formula  case  functional  remark  result
OH⁻ formation from Lu(OH)3 by gas-phase DEA with loss of neutral Lu(OH)2  -  CCSD(T)//ωB97X-D3(BJ)  not checked against measurements  thermodynamic threshold energy at 0 K 3.39 eV
dissociation of adsorbed CH2N into adsorbed CH2 and N on the Co/Si-terminated CoSi(100) surface  -  rev-vdW-DF2  this method missed its lab check  intrinsic activation energy of the surface step, from the adsorbed reactant 1.42 eV
aqueous cleavage of the Ga-O bond of Ga(OH)2(H2O)-OSn(OH)3 (a cluster model of an oxide of In, Ga, Zn or Sn, such as IGZO or ITO) by HF with H3O⁺  3 more waters included explicitly, 1 mol dm⁻³ etchant with its components already associated, metal first takes up the new ligand  LC-ωPBE-D3(BJ)/SMD//B3LYP-D4  this method missed its lab check; the change with temperature is unreliable; the metal has fewer neighbors than in many solids, so may react far more easily than its film; the metal may hold too few waters; ωB97M-V's barriers on metals are below measured ones; forms with a further bridge, which can be much lower, were left out  log10 of the reaction rate per bond in 1/s from the Eyring equation at 80 °C with the preassociated etchant complex at 1 M 9.0
SiH2F2* → SiH2F* + F* on Ir(211)  -  optB88-vdW//rev-vdW-DF2  not checked against measurements; a pose with a barely broken bond is lower  ΔE_r (each adsorbed species calculated separately) -0.02 eV